Simulation summary

compound, space group, system, theory, remark, result
Nb5Ag3, Cmm2, -, rMS-RPBEl, -, "near-Fermi-level density of states (DOS, window half-width ≈ 0.2 eV) 0.814 states/eV per atom"
Ag2ZnGeSSe3, Cm, -, r2SCAN, -, conduction-band effective mass 0.09 m_0
CO2, Pa-3, +1.5% uniaxial strain along [110], DSH, -, theoretical band-gap energy 12.32 eV
MgP2, Cmce, -, SevenNet-l3i5 (machine-learned potential), -, atomic volume 19.0 Å³ per atom
FeCo4Ni8, C2/m, under 8 GPa, HSE06, -, theoretical band-gap energy 0.00 eV
CrTi2NbN4, Cm, spins parallel, PBEsol, -, atomic volume 9.4 Å³ per atom
RbNiO6I, P312, -, r2SCAN, doubtful: two programs disagree under PBEsol, median optical transition energy 4.146 eV
Mg5Zr4, I4/mmm, (110)-plane biaxial strain: -2%, HSE06, -, theoretical band-gap energy 0.00 eV
ZrPd5Zn, P4/mmm, -, HSE06, -, theoretical band-gap energy 0.00 eV
CaMg2Ir, Cmcm, (001)-plane biaxial strain: -0.5%, PET-OMAD-S (machine-learned potential), -, strain energy per atom 0.336 meV/atom; mean biaxial stress (tension positive) -0.478 GPa
MnVO4, Cmmm, -, PET-OMat-S (machine-learned potential), -, wavenumber of the lowest-lying optical phonon at the Brillouin zone centre (negative if imaginary) 102.0 cm^-1
Ni2BiCuIn8, P422, -, HSE06, -, atomic volume 21.7 Å³ per atom